DFT results

According to harmonic transition-state theory on r²SCAN+rVV10//rev-vdW-DF2, the decomposition of surface-bound MoOCl<sub>4</sub> to surface-bound MoOCl<sub>3</sub> and Cl on Mo(110) with 5.3 coadsorbed NH per nm² (1.12 nm² cell) (remark: the same calculation in rev-vdW-DF2 missed its lab check on clean surfaces' barriers; the layer rearranges into a higher form than its reference, and a lower one may exist; a pose with a barely broken bond is lower; an adsorbed state may be short-lived; it may split as it lands; no saddle, as the path falls straight to the products; may be too fast, as any rise to the separated fragments isn't counted) has a log10(k<sub>f</sub>/s⁻¹) at 200 °C of 12.5, a log10(k<sub>f</sub>/s⁻¹) at 300 °C of 12.5 and a log10(k<sub>f</sub>/s⁻¹) at 400 °C of 12.5. According to r²SCAN molecular dynamics, one impact of a neutral 15 eV He atom on bare W(100) (incident along the normal, on a line that passes 1.21 Å from W at the top and 1.58 Å from W at the top, slab at 0 K, depths below the host's highest atom, negative above it) (remark: one trajectory, not a mean) has a kinetic energy of the projectile at t = 0.5 fs of 14.95 eV, a kinetic energy of the projectile at t = 2.9 fs of 14.81 eV, a kinetic energy of the projectile at t = 5.4 fs of 14.44 eV, a kinetic energy of the projectile at t = 7.8 fs of 13.37 eV, a kinetic energy of the projectile at t = 10.5 fs of 9.22 eV and a kinetic energy of the projectile at t = 14 fs of 5.36 eV.